First-principles data

Q: What does transition-state theory on HSE06-D3(BJ)//r2SCAN+rVV10 with a CCSD(T) cluster correction give for the etch step (*O)2SiF2 + HF(g) → (*O)SiF3 + *OH (HF breaking the Si-O back bond, with a neighbouring group of the surface as the proton's relay; once the site has reacted with 1 HF) on amorphous SiO2 terminated with free OH groups at 1.4 per nm² (attack on the 1.60 Å bond of the Si with pre-reaction bonds to F (1.58, 1.58 Å) and O (1.59, 1.60 Å), in a cell of 1.45 nm²) (remark: r2SCAN+rVV10 missed its lab check on barriers; one patch of a glass that a learned potential made; one site of one small amorphous model; other bonds change too; the surface is metastable, as it has a lower form)?
A: The log10 of the rate of crossing the barrier in s⁻¹ (from the gas at 1 Torr, per free site, 25 °C) is -16.0, the log10 of the rate of crossing the barrier in s⁻¹ (from the gas at 1 Torr, per free site, 250 °C) is -7.8, the log10 of the rate of crossing the barrier in s⁻¹ (from the gas at 1 Torr, per free site, 600 °C) is -3.3, the log10 of the rate constant of crossing the barrier in s⁻¹ (from the adsorbed state, 25 °C) is -12.1, the log10 of the rate constant of crossing the barrier in s⁻¹ (from the adsorbed state, 250 °C) is -1.5 and the log10 of the rate constant of crossing the barrier in s⁻¹ (from the adsorbed state, 600 °C) is 4.2.

Task: estimate the transition-state theory on ωB97M-V//r2SCAN+rVV10 result for the etch step (*Si)2(*SiH)SiH + Br2(g) → (*Si)2SiHBr + *SiHBr (Br2 breaking the Si-Si dimer bond) on Si(100)-(2×1), with one H on each dimer atom (1.18 nm² cell) (remark: r2SCAN+rVV10 missed its lab check on barriers; a lower path may exist).
Answer: log10 of the rate of crossing the barrier in s⁻¹ (from the gas at 1 Torr, per free site, 25 °C) -8.1, log10 of the rate of crossing the barrier in s⁻¹ (from the gas at 1 Torr, per free site, 250 °C) -3.6, log10 of the rate of crossing the barrier in s⁻¹ (from the gas at 1 Torr, per free site, 600 °C) -1.1, log10 of the rate constant of crossing the barrier in s⁻¹ (from the adsorbed state, 25 °C) -0.7 and log10 of the rate constant of crossing the barrier in s⁻¹ (from the adsorbed state, 250 °C) 5.0

Task: estimate the transition-state theory on ωB97M-V//r2SCAN+rVV10 result for the etch step *In + *OH + HCl(g) → *In-Cl + H2O(g) (HCl turning OH into H2O, with its Cl going to In; once the site has reacted with 1 HCl) on bare amorphous InGaZnO4 (1.16 nm² cell) (remark: not checked against measurements; one patch of a glass that a learned potential made; the products lie above the transition state; the reference surface relaxed to a lower form).
Answer: log10 of the rate of crossing the barrier in s⁻¹ (from the gas at 1 Torr, per free site, 25 °C) 4.0, log10 of the rate of crossing the barrier in s⁻¹ (from the gas at 1 Torr, per free site, 250 °C) 3.3, log10 of the rate of crossing the barrier in s⁻¹ (from the gas at 1 Torr, per free site, 600 °C) 3.0, log10 of the rate constant of crossing the barrier in s⁻¹ (from the adsorbed state, 25 °C) 4.7, log10 of the rate constant of crossing the barrier in s⁻¹ (from the adsorbed state, 250 °C) 8.0 and log10 of the rate constant of crossing the barrier in s⁻¹ (from the adsorbed state, 600 °C) 9.7

Task: estimate the transition-state theory on ωB97M-V//r2SCAN+rVV10 result for the reaction SiH2Cl2(g) + Cl* → H* + SiHCl3(g) (exchange with a surface group; the two bonds swap partners) at a surface Ge atom on chlorine-terminated Ge(110) surface (cell cross-section 1.36 nm² parallel to the surface) (remark: not checked against measurements; includes the strain of a crowded layer).
Answer: log10 of the rate of crossing the barrier in s⁻¹ (from the gas at 1 Torr, per free site, 300 °C) -16.3, log10 of the rate of crossing the barrier in s⁻¹ (from the gas at 1 Torr, per free site, 400 °C) -13.7, log10 of the rate of crossing the barrier in s⁻¹ (from the gas at 1 Torr, per free site, 500 °C) -11.8, log10 of the rate constant of crossing the barrier in s⁻¹ (from the adsorbed state, 300 °C) -8.4, log10 of the rate constant of crossing the barrier in s⁻¹ (from the adsorbed state, 400 °C) -5.6 and log10 of the rate constant of crossing the barrier in s⁻¹ (from the adsorbed state, 500 °C) -3.4

Q: What does transition-state theory on RPBE//r2SCAN+rVV10 give for the reaction C2H2(g) → C2H2* (addition to dangling bonds; one C atom bonds to the bare site) at a bare C atom at a step's edge on H-precovered 4H-SiC(0001) surface with bilayer steps, bare only where the reaction needs open sites (H on an adjacent C, 2.62 nm² surface cell) (remark: r2SCAN+rVV10 missed its lab check on barriers)?
A: The log10 of the rate of crossing the barrier in s⁻¹ (from the gas at 1 Torr, per free site, 1100 °C) is 1.0, the log10 of the rate of crossing the barrier in s⁻¹ (from the gas at 1 Torr, per free site, 1350 °C) is 1.5 and the log10 of the rate of crossing the barrier in s⁻¹ (from the gas at 1 Torr, per free site, 1600 °C) is 1.8.

Task: estimate the transition-state theory on HSE06-D3(BJ)//r2SCAN+rVV10 result for the reaction N-Ti(NMe2)3* + NH3 → N-Ti(NH2)(NMe2)2* + HNMe2 (co-reactant's ligand exchange; following N-H* + Ti(NMe2)4 → N-Ti(NMe2)3* + HNMe2; the grafted Ti is bonded to one NH of the surface) on β-Si3N4(0001) with mixed NH2 (6.0 per nm²) and NH (6.0 per nm²) termination (cell cross-section 1.50 nm² parallel to the surface) (remark: r2SCAN+rVV10 missed its lab check on barriers).
Answer: log10 of the rate of crossing the barrier in s⁻¹ (from the gas at 1 Torr, per free site, 100 °C) -3.3, log10 of the rate of crossing the barrier in s⁻¹ (from the gas at 1 Torr, per free site, 200 °C) -2.1, log10 of the rate of crossing the barrier in s⁻¹ (from the gas at 1 Torr, per free site, 300 °C) -1.3, log10 of the rate of crossing the barrier in s⁻¹ (from the gas at 1 Torr, per free site, 400 °C) -0.7, log10 of the rate constant of crossing the barrier in s⁻¹ (from the adsorbed state, 100 °C) 4.2 and log10 of the rate constant of crossing the barrier in s⁻¹ (from the adsorbed state, 200 °C) 6.1

Task: estimate the transition-state theory on ωB97M-V//r2SCAN+rVV10 result for the etch step CH2F2(g) → CH2F (on 1 Hf and 1 O) + F (on 2 Hf) (CH2F2 breaking its C-F bond) on bare monoclinic HfO2(001) (1.06 nm² cell) (remark: not checked against measurements; the surface is metastable, as it has a lower form).
Answer: log10 of the rate of crossing the barrier in s⁻¹ (from the gas at 1 Torr, per free site, 250 °C) -2.0, log10 of the rate of crossing the barrier in s⁻¹ (from the gas at 1 Torr, per free site, 600 °C) -0.4, log10 of the rate constant of crossing the barrier in s⁻¹ (from the adsorbed state, 25 °C) -6.3, log10 of the rate constant of crossing the barrier in s⁻¹ (from the adsorbed state, 250 °C) 1.7 and log10 of the rate constant of crossing the barrier in s⁻¹ (from the adsorbed state, 600 °C) 6.0

Q: What does transition-state theory on r2SCAN+rVV10 give for the ligand transfer Cl* + Al(CH3)3 → CH3* + AlCl(CH3)2, which hands CH3 to a top Cu atom (originally bonded to 4 Cl) on CuCl2(001) (1.67 nm² cell) (remark: this method missed its lab check on barriers; a higher saddle may lie on the way; a lower magnetic state may exist; a lower path may exist; a spin crossing wasn't calculated; its electronic state is in doubt)?
A: The log10 of the rate of crossing the barrier in s⁻¹ (from the gas at 1 Torr, per free site, 150 °C) is -5.7, the log10 of the rate of crossing the barrier in s⁻¹ (from the gas at 1 Torr, per free site, 250 °C) is -4.5, the log10 of the rate of crossing the barrier in s⁻¹ (from the gas at 1 Torr, per free site, 350 °C) is -3.7, the log10 of the rate constant of crossing the barrier in s⁻¹ (from the adsorbed state, 150 °C) is 0.8, the log10 of the rate constant of crossing the barrier in s⁻¹ (from the adsorbed state, 250 °C) is 2.9 and the log10 of the rate constant of crossing the barrier in s⁻¹ (from the adsorbed state, 350 °C) is 4.4.

Q: What does transition-state theory on ωB97M-V//r2SCAN+rVV10 give for the reaction SiH4(g) + Cl* → H* + SiH3Cl(g) (exchange with a surface group; the two bonds swap partners) at a surface Si atom on Si(001)-2x1:Cl containing one Ge atom in the subsurface position right below the reaction site (cell cross-section 2.36 nm² parallel to the surface) (remark: not checked against measurements)?
A: The log10 of the rate of crossing the barrier in s⁻¹ (from the gas at 1 Torr, per free site, 400 °C) is -9.0, the log10 of the rate of crossing the barrier in s⁻¹ (from the gas at 1 Torr, per free site, 600 °C) is -6.2, the log10 of the rate of crossing the barrier in s⁻¹ (from the gas at 1 Torr, per free site, 800 °C) is -4.4 and the log10 of the rate of crossing the barrier in s⁻¹ (from the gas at 1 Torr, per free site, 1000 °C) is -3.1.

Task: estimate the transition-state theory on r2SCAN+rVV10 result for the ligand transfer F* + HCl → Cl* + HF, which hands Cl to a top Hf atom (originally bonded to 6 F) on HfF4(100) (1.52 nm² cell) (remark: this method missed its lab check on barriers; the products lie above the transition state).
Answer: log10 of the rate of crossing the barrier in s⁻¹ (from the gas at 1 Torr, per free site, 150 °C) 3.8, log10 of the rate of crossing the barrier in s⁻¹ (from the gas at 1 Torr, per free site, 250 °C) 3.5, log10 of the rate of crossing the barrier in s⁻¹ (from the gas at 1 Torr, per free site, 350 °C) 3.3, log10 of the rate constant of crossing the barrier in s⁻¹ (from the adsorbed state, 150 °C) 6.3, log10 of the rate constant of crossing the barrier in s⁻¹ (from the adsorbed state, 250 °C) 7.6 and log10 of the rate constant of crossing the barrier in s⁻¹ (from the adsorbed state, 350 °C) 8.4

Task: estimate the transition-state theory on HSE06-D3(BJ)//r2SCAN+rVV10 result for the reaction GeH4(g) → GeH3* + H* (dissociative adsorption) at the two atoms of one dimer (bare Si and bare Si) on clean Si0.75Ge0.25(001)-(2×1) surface of a layer commensurate with the silicon lattice (−1.0% in-plane strain) (cell cross-section 2.36 nm² parallel to the surface) (remark: r2SCAN+rVV10 missed its lab check on barriers; one random arrangement of the alloy).
Answer: log10 of the rate of crossing the barrier in s⁻¹ (from the gas at 1 Torr, per free site, 400 °C) 3.4, log10 of the rate of crossing the barrier in s⁻¹ (from the gas at 1 Torr, per free site, 600 °C) 3.3, log10 of the rate of crossing the barrier in s⁻¹ (from the gas at 1 Torr, per free site, 800 °C) 3.3, log10 of the rate of crossing the barrier in s⁻¹ (from the gas at 1 Torr, per free site, 1000 °C) 3.4, log10 of the rate constant of crossing the barrier in s⁻¹ (from the adsorbed state, 400 °C) 9.5 and log10 of the rate constant of crossing the barrier in s⁻¹ (from the adsorbed state, 600 °C) 10.1

Task: estimate the transition-state theory on RPBE//r2SCAN+rVV10 result for the etch step HF(g) → F (on 1 Ti) + H (on 1 O) (HF splitting its H-F bond, starting over Ti and O) on anatase TiO2(001) hydroxylated to 4.7 terminal OH per nm² (simulation cell with a 1.28 nm² cross-section parallel to the surface) (remark: not checked against measurements).
Answer: log10 of the rate of crossing the barrier in s⁻¹ (from the gas at 1 Torr, per free site, 250 °C) 0.7 and log10 of the rate of crossing the barrier in s⁻¹ (from the gas at 1 Torr, per free site, 600 °C) 1.7